1. Sn3Ge2S10 (P-3m1), -0.8% biaxial strain in the (0001) plane: LDA calculated smallest direct gap 0.982 eV
2. Ti2HgI2Br2 (C2/m): rVV10 (remark: doubtful: it includes the strain energy of another functional's geometry) energy of formation -1.0 eV per atom
3. MgNa2SnS4 (I-4): r²SCAN volume 26 Å³ per atom
4. Cd2HgBeS4 (No. 25): GGA-PBEsol (remark: without LO-TO splitting) top optical phonon 522 cm⁻¹
5. TaPTe (No. 12): r²SCAN volume 20 Å³ per atom
6. beta-cobalt pyrophosphate: GGA-PBEsol largest spin moment on one atom 2.567 μB
7. Pd10ZnIn (No. 12): MACE-MPA-0 (machine-learned potential) bulk modulus 145 GPa
8. SnTiMoS5Se (No. 8): SCAN (remark: doubtful: it includes the strain energy of another functional's geometry) energy of formation -0.8 eV per atom
9. Cs4RbCuO2Te (P4/mmm), +1.12% shear strain between [110] and [001]: HSE calculated band gap 2.0 eV
10. Sr3AlO (No. 221): GGA-PBEsol lowest optical phonon at the zone centre (negative if imaginary) 81.75 cm⁻¹
11. TaNbPt2 (C2/m): r2SCAN+rVV10 (remark: doubtful: it includes the strain energy of another functional's geometry) energy of mixing from NbPt and TaPt in the Pmma structure -3.903 meV/atom
12. BaIrAs2 (R-3m): optB88-vdW energy of formation -0.7 eV per atom